Ni4Ge3Si (space group P21/m), (012) surface, no spin
functional: r²SCAN
work function: 4.74 eV

Ba₂Mg₁₇ (space group R3̄m), (101̄1) surface plane
functional: r2SCAN+rVV10
work function: 3.24 eV

SrPd₃In₂ (space group P6/mmm), (303̄1) surface plane
functional: r²SCAN
work function: 3.72 eV

LaPtSi₂ (space group Cmcm), (110) surface plane
functional: r²SCAN
work function: 2.93 eV

Rh₃TlPbS₂ (space group R3̄m), (0001) surface plane
functional: r2SCAN+rVV10
work function: 4.70 eV

Dy₃InSe₂ (space group Immm), (010) surface plane
functional: r2SCAN+rVV10
work function: 3.52 eV

Ta5Se2 (space group I4/mmm), (001) surface
functional: rev-vdW-DF2
work function: 4.06 eV

Ca₂Pt₂Ga (space group C2/c), (101) surface plane
functional: LDA
work function: 3.68 eV